compound	symmetry	system	method	remark	result
Mg–Cu pair (neutral atoms, isolated)	-	lowest-energy electronic solution found, classical scattering integral over the repulsive part of the pair potential, Cu impact on Mg at rest, energy as E_lab	scalar-relativistic r2SCAN	not checked against measurements	nuclear stopping cross-section Sn(E) at E = 361 eV 406 eV Å²; nuclear stopping cross-section Sn(E) at E = 1084 eV 726 eV Å²; nuclear stopping cross-section Sn(E) at E = 3615 eV 1160 eV Å²; nuclear stopping cross-section Sn(E) at E = 10844 eV 1590 eV Å²
wurtzite GaN	P63mc	Ga-site Ni, charge -1, spin 1, about C1 symmetry, nucleus: Ga with 4 N at 1.90 to 1.96 Å, 3.15 Å from the atom with the most spin	DD-PBE0 on HSE06 geometries	-	⁶⁹Ga quadrupole coupling constant -12.1 MHz; ∫(ρ↑ − ρ↓) dV over the atom's Voronoi cell 0.004 electrons
dissociative (e,2e) reaction of gas-phase SbClBr2 leading to neutral SbBr2 and the Cl⁺ ion	-	-	r2SCAN-D4//ωB97X-D3(BJ)	not checked against measurements	reaction threshold energy from thermochemistry at 0 K 16.34 eV
Al_Ni substitutional defect at the NiAl(110)/Ru(0001) coincidence-lattice interface	-	1 antisite per 0.93 nm², 8:15 surface-cell coincidence, twist 30°, Ru strain -0.2% and -2.2%	GGA-PBEsol	the same calculation in r2SCAN missed its lab check; an idealized interface, with no sites tried inside the Ru; the conductor would break within itself first	change in work of separation per antisite atom after Rice and Wang, antisite on the Ru fracture surface, negative if embrittling 0.37 eV
removal of one fluorine atom from an isolated CF3CH2OH molecule to leave CF2CH2OH	-	parent molecule: 2,2,2-trifluoroethanol	PBE0-D3(BJ)//ωB97X-D3(BJ)	not checked against measurements	ΔE_diss(0 K) 5.26 eV
amorphous TiO2 surface with an OH density of 4.1 nm⁻²	-	reaction [C4H9S]* + MoCl5 → Cl* + [C4H9S]MoCl4 at a full inhibitor layer of butanethiol (bound by BuSH + OH* → C4H9S* + H2O; 2.7 per nm²), slab cell with a surface area of 1.46 nm²	optB88-vdW//r2SCAN+rVV10	not checked against measurements; one patch of a glass that a learned potential made; the separated products may be too high	overall energy change of reaction from isolated reactants to isolated products -0.38 eV
gaseous SiH2(CH2Ph)	-	name: (benzyl)dihydridosilicon	ωB97M-V//ωB97X-D3(BJ)	not checked against measurements	adiabatic EA 1.54 eV
clean (100) surface of TiN	-	reaction Mo(PhEt)2 → C16H19Mo* + H* (by C-H scission, on the surface's metal atoms; Mo(PhEt)2 = bis(ethylbenzene)molybdenum) at a full inhibitor layer of aniline (bound by aniline → C6H6N* + ½ H2; 4.5 per nm²), 1.78 nm² surface unit cell, gas-phase pressure of 10 Pa	transition-state theory on rev-vdW-DF2//r2SCAN+rVV10	not checked against measurements; a structure isn't fully relaxed; from a constrained structure, not a true saddle; the final products' energy is unknown; with estimated vibrations	log10 of the net turnover frequency in s⁻¹ at 150 °C, neglecting competing reactions -47.9; log10 of the net turnover frequency in s⁻¹ at 250 °C, neglecting competing reactions -39.1; log10 of the net turnover frequency in s⁻¹ at 350 °C, neglecting competing reactions -33.1
Hf0.5Zr0.5O2 in the polar orthorhombic phase (space group Pca2_1, No. 29) with uncompensated V_O on 1.56% of O sites	-	film orientation (001), +2% biaxial strain, Hf16Zr16O63 simulation cell, one quasi-random structure	LDA	not checked against measurements	mean static k value at fixed strain 24.8; static relative permittivity εr along the film normal at constant strain 24.5; mean electronic dielectric constant 5.58; clamped static relative permittivity along a (long axis) 21.8; b-axis static k value at fixed strain 28.0; εcc(0) at fixed strain, c being the polar axis 24.5
HfF4 (100) surface	-	ligand transfer F* + Si(CH3)4 → CH3* + SiF(CH3)3, which hands CH3 to a top Hf atom (originally bonded to 6 F), A = 1.52 nm² per surface cell	r2SCAN+rVV10	-	length of the C–Hf bond formed in the reaction, in the product geometry 2.16 Å
Al at the Σ5 (210)[001] symmetric tilt grain boundary in bcc Mo	-	solute in place of Mo, solute density per area 1.13 nm⁻²	r²SCAN	-	shortest Al–Mo interatomic distance 2.55 Å; Bader charge of the Al solute 1.36 e; expansion normal to the boundary relative to the clean boundary -0.01 Å
ferroelectric LiNbO3	R3c	interstitial H	HSE06	a lower state may be missing; not checked against measurements	upper limit of the stable charge-state range 1 e
gas-phase dissociative electron attachment e⁻ + ZnMe(OMe) → Zn(OMe) + CH3⁻	-	-	ωB97M-V//ωB97X-D3(BJ)	not checked against measurements	reaction threshold energy from thermochemistry at 0 K 3.20 eV
the gas-phase ion-pair formation e⁻ + GaH2(OiPr) → GaH(OiPr)⁺ + H⁻ + e⁻	-	-	PBE0-D3(BJ)//ωB97X-D3(BJ)	not checked against measurements	reaction threshold energy from thermochemistry at 0 K 9.44 eV
transition state of the first step in aqueous-phase Si-O cleavage of the SiO2 model compound Si(OSiH3)2(OH)-OSiH3 by HF plus H3O⁺	-	3 further explicit waters, etchant at 1 mol/L, its parts already together, associative path; at this point: Si-F forms and H transfer	ωB97M-V/SMD//B3LYP-D4	-	Si(central)–O(leaving) Wiberg index 0.71; partial charge on the central Si from IAO population analysis 1.90 e; leaving O atom charge (IAO) -1.01 e; WBI(Si–F, forming) 0.26
the reaction SiCl3CH2CHCH2* → SiCl2CH2CHCH2* + Cl* on Ni/Si-terminated NiSi(111)	-	-	harmonic transition-state theory on r2SCAN+rVV10//rev-vdW-DF2	the same calculation in rev-vdW-DF2 missed its lab check on barriers	log₁₀ of the forward rate constant kf (s⁻¹) at 200 °C 4.0; log₁₀ of the forward rate constant kf (s⁻¹) at 300 °C 5.4; log₁₀ of the forward rate constant kf (s⁻¹) at 400 °C 6.4; log10 kb (s⁻¹ per site, unit coverages) at 300 °C -5.9; base-10 logarithm of the reactive sticking coefficient at 300 °C 0.0
CaF2	Fm-3m	interstitial Ni	r²SCAN	-	nearest-neighbour distance dNN of Ni (neighbour: F), charge +3 2.07 Å; nearest-neighbour distance dNN of Ni (neighbour: F), charge +2 2.07 Å; nearest-neighbour distance dNN of Ni (neighbour: F), charge +1 2.09 Å; nearest-neighbour distance dNN of Ni (neighbour: F), charge 0 1.80 Å; nearest-neighbour distance dNN of Ni (neighbour: Ca), charge -2 2.29 Å
gas-phase dissociative electron attachment e⁻ + GeH(vinyl) → Ge(vinyl)⁻ + H	-	-	ωB97M-V//ωB97X-D3(BJ)	not checked against measurements	reaction threshold energy from thermochemistry at 0 K 1.96 eV
the aqueous reaction HF + Sn(OH)3(OIn(OH)2(H2O)) → In(OH)3(H2O) + SnF(OH)3	-	undissociated molecules at 1 mol/L in pure water, no explicit solvent	ωB97M-V/C-PCM//B3LYP-D4	checked against only a few measurements	reaction Gibbs energy ΔrG at 25 °C -17.2 kJ mol⁻¹
InAl3P4	P-43m	Ag on Al's site, an ordered alloy	r2SCAN with HSE06 band edges	a further charge may be stable	upper limit of the stable charge-state range 1 e; q_min (lowest stable charge state) -2 e
H interstitial near the amorphous Al2O3/amorphous InGa3Zn2O8 interface	-	4.0 Å inside a-InGa3Zn2O8 from interface 1, coordinated by 1 O (q = +1) or by 1 Ga and 1 Zn (q = -1)	HSE06	one site in one model	net spin moment, q = +1 0.00 μ_B; nearest-neighbour distance of the H atom (H–O), q = +1 0.978 Å; IAO charge of the H atom, charge state +1 0.38 e
the gas-phase dissociative ionization e⁻ + Mo(Me-amd)2 → Mo(Me-amd) + Me-amd⁺ (rearranged) + 2 e⁻	-	Me-amd: N,N'-dimethylacetamidinato	B2GP-PLYP-D3(BJ)//ωB97X-D3(BJ)	not checked against measurements	reaction threshold energy from thermochemistry at 0 K 13.16 eV
O-deficient site (V_O) with 2 H added, close to the a-SiO2/a-InGaZnO4 interface	-	within non-crystalline InGaZnO4, 0.7 Å from interface no. 2	HISS	one site in one model; not checked against measurements	total detachment energy of 2 H to free atoms at unchanged charge state 0 5.56 eV
monoclinic ZrO2	P21/c	interstitial H, charge +1, C1 symmetry	PBEsol at r2SCAN's lattice	-	bond length r(H–O) in the defect centre 0.997 Å; H···O distance from the defect H atom to the nearest acceptor it points toward 1.887 Å
non-crystalline In–Ga–Zn oxide with [In]:[Ga]:[Zn] = 2:1:1	-	Zn atom (bonded to 3 O and 1 H; to 4 O without the defect; 2.20 Å from the defect) at an O vacancy holding two H (charge 0; as two H on metals; the missing O was bonded to 2 In and 2 Zn; nearest metals Zn at 2.0 Å, In at 2.1 Å, In at 2.2 Å, Zn at 2.5 Å and Zn at 3.4 Å)	HSE06 on r2SCAN geometries	such values missed their lab check; a learned potential made the glass	⁶⁷Zn quadrupole coupling C_Q (eQV_zz/h) 53.8 MHz
hydroxylated α-cristobalite SiO2(101) (single silanols, 4.9 OH/nm²)	-	reaction O-SiHCl2* + H → O-SiCl2* + H2 (hydrogen abstraction by a radical; following O-H* + SiHCl3 → O-SiHCl2* + HCl; the grafted Si is bonded to one O of the surface), lateral cell size 1.63 nm²	r2SCAN+rVV10	-	zero-point correction to the barrier height measured from the adsorbed reactants -0.03 eV; ΔZPE (separated reactants → transition state) -0.02 eV; ΔZPVE from isolated reactants to isolated products 0.02 eV
diamond cubic Si	Fd-3m	B on Si's site next to interstitial Mn, charge +1, spin 5/2, about C3v symmetry, nucleus: Si with 4 Si at 2.35 to 2.47 Å and 1 Mn at 2.48 Å, 2.48 Å from the atom with the most spin, mean of 3 alike	HSE06	the isotropic part lacks core polarization	Fermi-contact hyperfine coupling a for silicon-29 2.55 MHz; anisotropic ²⁹Si hyperfine constant b (A∥ = a + 2b) 1.10 MHz
otherwise uncovered silicon (001) surface with 2×1 periodicity	-	reaction H* + H* → H2(g) (recombinative desorption) at neighbouring atoms of two dimers in one row (Si-H and C-H), lateral cell area of 2.36 nm²	r2SCAN+rVV10	not checked against measurements; a state with two lone dangling bonds may have a lower, spin-polarized form	energy change of reaction, final state = separated products 2.01 eV; surface reaction energy excluding product desorption 1.96 eV; product desorption energy 0.04 eV
reaction Mo(N(CH3)2)2(NH)* → Mo(HN(CH3)2)(N(CH3)2)N* on Mo/N-terminated β-Mo2N(001)	-	-	rev-vdW-DF2	-	breaking N-H bond distance at the TS 1.20 Å; forming N-H bond distance at the TS 1.44 Å; magnitude of the TS imaginary frequency with the slab atoms held fixed 1249 cm^-1; net atomic Bader charges summed over the adsorbate in the transition state -0.70 e; ZPE difference between transition state and initial state -0.14 eV
reaction SiBr* → Br* + Si* on Si-terminated HfSi(210) (axes b < c < a)	-	-	harmonic transition-state theory on optB88-vdW//rev-vdW-DF2	the same calculation in rev-vdW-DF2 missed its lab check on barriers	log₁₀ of the forward rate constant kf (s⁻¹) at 200 °C 11.4; log₁₀ of the forward rate constant kf (s⁻¹) at 300 °C 11.6; log₁₀ of the forward rate constant kf (s⁻¹) at 400 °C 11.8; log10 kb (s⁻¹ per site, unit coverages) at 300 °C 7.8
NiSi2	Fm-3m	-	r²SCAN	not checked against measurements	bulk ballistic conductance per unit area along [110] at 300 K 0.551 ×10¹⁵ S/m²
sphalerite-type GaN with Ca and Ge occupying 16.7% and 16.7% of the cation sublattice, respectively	-	fully relaxed, single Ga32Ca8Ge8N48 SQS	r2SCAN+rVV10	-	average Bader charge of Ga 1.63 e; average Bader charge of Ge 2.02 e; average Bader charge of Ca 1.44 e; average Bader charge of N -1.66 e